## interstitial H near the interface of SiO2 on relaxed Si0.5Ge0.5(001), 0.3 Å into Si$_{0.5}$Ge$_{0.5}$ from interface 1, Si coordination 2 (charge +1) and 1 (charge -1)
HISS results
remark: one site in one model; the same calculation in HSE06 missed its lab check
(+1/-1) charge transition level above the VBM of Si$_{0.5}$Ge$_{0.5}$: 0.79 eV

## a Si vacancy near the interface of pseudomorphic Si0.5Ge0.5 on Si(001), 3.4 Å into the Si from interface 1
HSE06 hybrid DFT results
remark: one site in one model; the defect moves or rebonds away from this site; this method missed its lab check
(0/-1) charge transition level above the VBM of Si$_{0.5}$Ge$_{0.5}$: 0.23 eV
(-1/-2) charge transition level above the VBM of Si$_{0.5}$Ge$_{0.5}$: 0.34 eV